First-principles data

[r2SCAN with half a core hole] amorphous InGaZnO4 quenched at 3 K/ps, O atom (neighbours Zn at 1.88 Å (which has 4 O), Ga at 1.93 Å (5 O), Zn at 1.93 Å (4 O)), pristine, quenched model 3, 1 eV broadening, energies calibrated against the measured ZnO peak (remark: such values missed their lab check; a learned potential made the glass): O K-edge XANES onset energy at σ = 0.25 Mb = 531.85 eV, absorption-weighted mean photon energy ⟨E⟩ at the O K edge from 528 to 548 eV = 539.39 eV, location of the 1st of 3 maxima in the O K-edge absorption cross-section = 534.5 eV, E_peak (O K-edge XAS, 2nd of 3 peaks) = 540.8 eV, photon energy at the 3rd of 3 O K-edge absorption maxima = 545.3 eV